Calculated properties

LDA predicts that a neutral Al vacancy (site 3 of 3) in Al₄GaBa₂Si₃ in No. 115 (40-atom supercell, referenced to the pure elements) (remark: doubtful: it includes the strain energy of another functional's geometry) has an E_form of 0.9 eV.

PBEsol predicts that neutral antisite Co on the Ni sublattice in ZnNiCoZr in No. 216 (32-atom supercell, referenced to the pure elements) (remark: doubtful) has an E_form of 0.0 eV.

SevenNet-l3i5 (machine-learned potential) gives a neutral Sb-on-P antisite (site 6 of 6) in In6AlP6Sb in R3m (42-atom cell, from the pure elements) an E_form of 0.4 eV.

PBEsol gives a neutral Co vacancy (8-fold site) in Al₅Co₆Ta in No. 65 (36-atom supercell, referenced to the pure elements) an E_form of 1.1 eV.

r²SCAN+D3(BJ) gives a neutral N vacancy (site 4 of 4) in Sc₅Y₃N₈ in No. 10 (32-atom supercell, referenced to the pure elements) an E_form of 4.0 eV.

N12 predicts that a neutral Zr vacancy (next to 3 N) in Sn₂Zr₄CN in No. 164 (32-atom supercell, referenced to the pure elements) (remark: doubtful: it includes the strain energy of another functional's geometry) has an E_form of 3.1 eV.

PBEsol gives a neutral Si vacancy (next to 1 Ge and 3 Si) in Sn₅Ge₃Si₆ in No. 1 (28-atom supercell, referenced to the pure elements) an E_form of 1.7 eV.

r2SCAN gives neutral antisite Sn on the Si sublattice (site 3 of 4) in SnSi₇Ge₈ in No. 38 (48-atom supercell, referenced to the pure elements) an E_form of 0.1 eV.